{"formula": "Y2GeMoO8", "sg": "I-4", "case": "Ga substituting for Ge, 1 in 4", "xc": "r2SCAN meta-GGA", "net magnetic moment of the simulation cell (spin only) [μ_B]": 1, "maximum local spin moment [μ_B]": 0.170}
{"formula": "Cu₅As₂O₁₀", "sg": "P1̄", "case": "Cu_As (q = 0), periodic cell with 34 atoms", "xc": "r2SCAN meta-GGA", "net magnetic moment of the simulation cell (spin only) [μ_B]": 7.991, "maximum local spin moment [μ_B]": 0.746}
{"formula": "cubic SnTe", "case": "Ta_Sn, 1 out of 16", "xc": "r2SCAN+rVV10", "net magnetic moment of the simulation cell (spin only) [μ_B]": 3, "maximum local spin moment [μ_B]": 1.899}
{"formula": "GeSb₂Te₄", "sg": "R3m", "case": "vanadium-for-Sb substitution (site 2 of 2), 1 out of 8", "xc": "DFT-LDA", "remark": "doubtful", "net magnetic moment of the simulation cell (spin only) [μ_B]": 2.067}
{"formula": "HfCrFeAl", "sg": "F4̄3m", "case": "Os_Fe, 1 out of 8", "xc": "MS-PBEl", "remark": "doubtful", "net magnetic moment of the simulation cell (spin only) [μ_B]": 24, "maximum local spin moment [μ_B]": 3.228}
{"formula": "Pb₃Hf₂SnO₉", "sg": "P3m1", "case": "P_O (site 2 of 3), 1 out of 18", "xc": "LAK", "remark": "doubtful", "net magnetic moment of the simulation cell (spin only) [μ_B]": 0.500, "maximum local spin moment [μ_B]": 0.156}
{"formula": "NaLi2MoF6", "sg": "R-3", "case": "Br substituting for F, 1 in 24", "xc": "DFT (PBEsol)", "net magnetic moment of the simulation cell (spin only) [μ_B]": 12, "maximum local spin moment [μ_B]": 1.901}
{"formula": "stannite Cu₂HgSnSe₄", "case": "Rh_Cu, 1 out of 8", "xc": "r2SCAN meta-GGA", "remark": "doubtful: the moment doesn't fit the electron count, so bands are partly filled on this k-mesh", "net magnetic moment of the simulation cell (spin only) [μ_B]": 1.031, "maximum local spin moment [μ_B]": 0.555}
{"formula": "Mg3Zn3Se4Te2", "sg": "P3m1", "case": "Sb substituting for Te (site 1 of 2), 1 in 6", "xc": "r2SCAN+D4", "remark": "doubtful: the moment doesn't fit the electron count, so bands are partly filled on this k-mesh", "net magnetic moment of the simulation cell (spin only) [μ_B]": 0.556, "maximum local spin moment [μ_B]": 0.120}
{"formula": "L12 FePd3", "sg": "Pm-3m", "case": "Au substituting for Pd, 1 in 24", "xc": "DFT (PBEsol)", "remark": "doubtful", "net magnetic moment of the simulation cell (spin only) [μ_B]": 33.37}
{"formula": "Sr₂Mn₂OSe₂F₂", "sg": "I4/mmm", "case": "S_Se, 1 out of 8", "xc": "DFT (PBEsol)", "net magnetic moment of the simulation cell (spin only) [μ_B]": 0.000, "maximum local spin moment [μ_B]": 3.817}
{"formula": "LaY₂LuO₆", "sg": "R3", "case": "Zr_Y (site 1 of 2), 1 out of 6", "xc": "DFT (PBEsol)", "net magnetic moment of the simulation cell (spin only) [μ_B]": 0.957, "maximum local spin moment [μ_B]": 0.245}
{"formula": "AgC2O2", "sg": "P21/c", "case": "P substituting for C (site 2 of 2), 6.25% P", "xc": "DFT (PBEsol)", "net magnetic moment of the simulation cell (spin only) [μ_B]": 1, "maximum local spin moment [μ_B]": 0.179}
{"formula": "hexagonal diamond Si", "sg": "P63/mmc", "case": "Li substituting for Si, 1 in 48", "xc": "HSEsol", "remark": "doubtful", "net magnetic moment of the simulation cell (spin only) [μ_B]": 1}
{"formula": "Ba₃NiO₄", "sg": "R3̄c", "case": "As_O (next to 1 Ni), 1 out of 16", "xc": "PBEsol+U", "net magnetic moment of the simulation cell (spin only) [μ_B]": 7, "maximum local spin moment [μ_B]": 1.486}
{"formula": "Ba₂CaPd₃O₆", "sg": "Fmmm", "case": "Bi_Pd (site 2 of 2), 1 out of 6", "xc": "N12", "remark": "doubtful: the moment doesn't fit the electron count, so bands are partly filled on this k-mesh", "net magnetic moment of the simulation cell (spin only) [μ_B]": 0.770, "maximum local spin moment [μ_B]": 0.164}
{"formula": "half-Heusler TiPtGe", "sg": "F4̄3m", "case": "Ru_Ti, 1 out of 8", "xc": "r2SCAN meta-GGA", "net magnetic moment of the simulation cell (spin only) [μ_B]": 4, "maximum local spin moment [μ_B]": 2.301}
{"formula": "Na₂MgIrO₄", "sg": "P2/m", "case": "N_O (6-fold site), N doping level: 6.25%", "xc": "HSE06 hybrid DFT", "net magnetic moment of the simulation cell (spin only) [μ_B]": 5, "maximum local spin moment [μ_B]": 0.759}
{"formula": "MgInF₅", "sg": "C2/c", "case": "Va_F (q = 0) (site 1 of 3), periodic cell with 28 atoms", "xc": "r2SCAN+rVV10", "net magnetic moment of the simulation cell (spin only) [μ_B]": 1}
{"formula": "rhombohedral InSe", "case": "Ni_In (site 2 of 2), 1 out of 14", "xc": "r2SCAN meta-GGA", "remark": "doubtful: the moment doesn't fit the electron count, so bands are partly filled on this k-mesh", "net magnetic moment of the simulation cell (spin only) [μ_B]": 1.25, "maximum local spin moment [μ_B]": 0.959}
{"formula": "SrCuSF", "sg": "P4/nmm", "case": "Bi substituting for S, 1 in 8", "xc": "HLE16", "remark": "doubtful", "net magnetic moment of the simulation cell (spin only) [μ_B]": 0.994}
{"formula": "CaAl₂O₄", "sg": "P2₁/m", "case": "Sc_Ca, 1 out of 4", "xc": "WC", "net magnetic moment of the simulation cell (spin only) [μ_B]": 1, "maximum local spin moment [μ_B]": 0.469}
{"formula": "AuAsS4", "sg": "P-1", "case": "neutral Au-on-S antisite (site 3 of 4), 36-atom cell", "xc": "DFT (PBEsol)", "net magnetic moment of the simulation cell (spin only) [μ_B]": 1, "maximum local spin moment [μ_B]": 0.238}
{"formula": "Ba₂UCoO₆", "sg": "Fm3̄m", "case": "Ag_Co, 1 out of 4", "xc": "DFT (PBEsol)", "net magnetic moment of the simulation cell (spin only) [μ_B]": 10, "maximum local spin moment [μ_B]": 2.539}